Compound  System  Theory  Remark  net Pt deposition per ALD cycle at 100 °C [atoms/nm²]  net Pt deposition per ALD cycle at 200 °C [atoms/nm²]  net Pt deposition per ALD cycle at 300 °C [atoms/nm²]  net Pt deposition per ALD cycle at 400 °C [atoms/nm²]
thermal ALD of platinum on the (111) surface of Pt from trimethyl(methylcyclopentadienyl)platinum(IV) and then HCHO  doses: 10 Pa for 2 s then 100 Pa for 10 s, with 5 s purges  a mean-field microkinetic model on r2SCAN+rVV10//rev-vdW-DF2 (worse than guessing on published processes)  this model missed its lab check; the model has no sink for the precursor's carbon, so any that stays limits growth; no growth of Pt, with solid C favoured; that may be false, as this functional puts deposition too far uphill  0.015  0.00  0.00  0.00